| Compound | Case | Theory | Remark | Result |
|---|---|---|---|---|
| amorphous indium gallium zinc oxide with an atomic ratio of In:Ga:Zn = 3:1:1 | interstitial H (charge 0; as H on metal; nearest metals Zn at 1.7 Å, In at 1.9 Å, In at 3.4 Å, In at 3.5 Å and Zn at 3.6 Å) | DFT (r2SCAN) | not checked against measurements; a learned potential made the glass; the structure isn't a minimum in HSE06; this form is never the stable one in HSE06 | standard deviation of the whole ESR pattern from In, Ga and H hyperfine splittings 14.5 mT; standard deviation of the whole ESR pattern from In, Ga and H hyperfine splittings (without the nucleus that adds most) 12.8 mT; participation ratio of the spin (as a share of a cell of about 170 atoms) 0.055 |
| amorphous InGaZnO4 of low density (5.53 g/cm³) | interstitial H (charge 0; as H on metal; nearest metals Zn at 1.8 Å, Zn at 1.8 Å, Zn at 2.5 Å, Zn at 2.6 Å and Ga at 2.8 Å) | LAK on r²SCAN geometries | not checked against measurements; a learned potential made the glass; the structure isn't a minimum in HSE06; this form is never the stable one in HSE06 | standard deviation of the whole ESR pattern from In, Ga and H hyperfine splittings 13.2 mT; standard deviation of the whole ESR pattern from In, Ga and H hyperfine splittings (without the nucleus that adds most) 2.6 mT; participation ratio of the spin (as a share of a cell of about 170 atoms) 0.056 |
| amorphous In-Ga-O with In:Ga = 1:1 | interstitial H (charge 0; as H on metal; nearest metals In at 1.9 Å, Ga at 2.3 Å, In at 2.5 Å, Ga at 2.9 Å and In at 3.1 Å) | HSE06 on r²SCAN geometries | not checked against measurements; a learned potential made the glass; the structure isn't a minimum in HSE06; this form is never the stable one in HSE06 | standard deviation of the whole ESR pattern from In, Ga and H hyperfine splittings 47.3 mT; standard deviation of the whole ESR pattern from In, Ga and H hyperfine splittings (without the nucleus that adds most) 20.3 mT; participation ratio of the spin (as a share of a cell of about 180 atoms) 0.026 |
| amorphous Ga-Zn-O with Ga:Zn = 1:5 | interstitial H (charge 0; as H on metal; nearest metals Zn at 1.6 Å, Zn at 1.7 Å, Zn at 2.6 Å, Zn at 2.7 Å and Ga at 3.3 Å) | HSE06 on r²SCAN geometries | not checked against measurements; a learned potential made the glass; the structure isn't a minimum in HSE06; this form is never the stable one in HSE06 | standard deviation of the whole ESR pattern from In, Ga and H hyperfine splittings 9.1 mT; standard deviation of the whole ESR pattern from In, Ga and H hyperfine splittings (without the nucleus that adds most) 1.3 mT; participation ratio of the spin (as a share of a cell of about 150 atoms) 0.075 |